Calculated properties

We ran r²SCAN on a (110) slab of NSb3Sn2Zn2 (C2, No. 5) and found that its surface energy is 0.46 J/m2.
When a (100) slab of SScSe (Pnma, No. 62) is calculated with r2SCAN+rVV10, the surface energy is 0.36 J/m2.
We ran r²SCAN on a (100) slab of As2Rb4S5 (Cm, No. 8) and found that its surface energy is 0.17 J/m2.
We ran r²SCAN on a (0001) slab of Hf5Ge3 (hafnium germanide) (P6_3/mcm, No. 193) and found that its surface energy is 1.89 J/m2.